DFT results

[LDA+U] delafossite CuInO2, +1% uniaxial deformation along [0001], cell otherwise fixed: calculated minimum direct energy gap = 1.106 eV
[LDA] BeZn3S4 [P-4m2]: calculated minimum direct energy gap = 2.420 eV